First-principles data

compound	case	method	remark	thermochemical threshold energy at 0 K [eV]
gas-phase dissociative electron attachment e⁻ + BF3(NHMe2) → BF3⁻ + HNMe2	-	PBE0-D3(BJ)//ωB97X-D3(BJ)	not checked against measurements	1.62
reaction GeCl3(OCH2CF3)(g) + e⁻ → GeCl2(OCH2CF3)⁺(g, rearranged) + Cl⁻(g) + e⁻	-	r2SCAN-D4//ωB97X-D3(BJ)	not checked against measurements	8.15
gas-phase dissociative ionization e⁻ + OsMe2 → OsMe⁺ + CH3 + 2 e⁻	-	r2SCAN-D4//ωB97X-D3(BJ)	not checked against measurements	10.50
dissociative ionization of gaseous FCN into CN + F⁺ + 2 e⁻ by electron impact	parent molecule: cyanogen fluoride	PBE0-D3(BJ)//ωB97X-D3(BJ)	-	22.84
gas-phase dissociative electron attachment e⁻ + TeMe(CF3) → Te(CF3) + CH3⁻	-	r2SCAN-D4//ωB97X-D3(BJ)	not checked against measurements	2.29
electron attachment to an isolated WO2(NH2) molecule with dissociation into neutral WO2 and the NH2⁻ anion	-	CCSD(T)//ωB97X-D3(BJ)	not checked against measurements	3.82
EI fragmentation of gaseous Ir(OH) to Ir⁺ (Ir(OH) + e⁻ → Ir⁺ + OH + 2e⁻)	-	r2SCAN-D4//ωB97X-D3(BJ)	not checked against measurements; a ground state's spin is unsure	12.34
the gas-phase dissociative electron attachment e⁻ + CuCp(N2) → CuCp⁻ + N2	-	r2SCAN-D4//ωB97X-D3(BJ)	not checked against measurements; a structure keeps a stray imaginary mode	0.54
gas-phase dissociative electron attachment e⁻ + ZrMeF3 → ZrMeF2 + F⁻	-	CCSD(T)//ωB97X-D3(BJ)	not checked against measurements	3.55
dissociative electron attachment to gas-phase NbO2Cl yielding NbO2⁻ + Cl	-	ωB97M-V//ωB97X-D3(BJ)	not checked against measurements; spin-contaminated	3.03
dissociative ionization of gaseous SeOF4 into SeF4 + O⁺ + 2 e⁻ by electron impact	-	ωB97M-V//ωB97X-D3(BJ)	not checked against measurements	15.53
gas-phase dissociative ionization e⁻ + V(vinyl)Cl3 → V(vinyl)Cl2 + Cl⁺ + 2 e⁻	-	r2SCAN-D4//ωB97X-D3(BJ)	not checked against measurements	16.60